[DFT-r2SCAN] CuBiGe2S6 (space group C2/c): formation energy = -0.3 eV per atom
[DFT-r2SCAN] SnGaPdCa (space group R3m): formation energy = -0.7 eV per atom
[DFT-r2SCAN] ScPdPtCu (space group I-4m2): formation energy = -0.8 eV per atom
[DFT-r2SCAN] Ir3NbTi4 (space group Pmmm): formation energy = -0.8 eV per atom
[DFT-r2SCAN] Sc2Pd4GaSn (space group R-3m): formation energy = -0.9 eV per atom
[DFT-r2SCAN] IrCo2Cr (space group P4/mmm): formation energy = 0.0 eV per atom
[DFT-r2SCAN] Ba3AlGe3 (space group Imm2): formation energy = -0.6 eV per atom
[DFT-r2SCAN] In9Ni4La11 (space group Cmmm): formation energy = -0.6 eV per atom
[r²SCAN+U] MnSr2AsO6 (space group I4/m): formation energy = -2.4 eV per atom
[DFT-r2SCAN] Sn4Sr3RaO12 (space group Amm2): formation energy = -2.4 eV per atom
[r²SCAN+U] VCrO3 (space group P1): formation energy = -2.4 eV per atom
[r²SCAN+rVV10] Cs2CoRhS4 (space group Fddd): formation energy = -0.8 eV per atom